Computed values

Cu2O(100) with 5.6 bridging OH per nm² (a model of copper's native oxide), reaction HfCl4 → HfCl3* + Cl* at a full inhibitor layer of butanethiol (bound by BuSH + OH* → C4H9S* + H2O; 5.6 per nm²), 1.43 nm² cell, gas at 10 Pa
functional: transition-state theory on rev-vdW-DF2//r2SCAN+rVV10
remark: not checked against measurements; from a constrained structure, not a true saddle; with estimated vibrations
log10 k_fwd (k_fwd in s⁻¹, adsorbed reactant) at 250 °C: -26.5

amorphous HfO2 with 6.7 OH per nm², reaction O-[C3H9Si]* + HfCl4 → O-HfCl3* + [C3H9Si]Cl at a full inhibitor layer of (dimethylamino)trimethylsilane (bound by SiMe3(NMe2) + H* → SiC3H9* + C2H7N; 2.5 per nm²), 1.19 nm² cell, gas at 10 Pa
functional: transition-state theory on ωB97M-V//r2SCAN+rVV10
remark: not checked against measurements; one patch of a glass that a learned potential made; with estimated vibrations
log10 k_fwd (k_fwd in s⁻¹, adsorbed reactant) at 250 °C: 1.9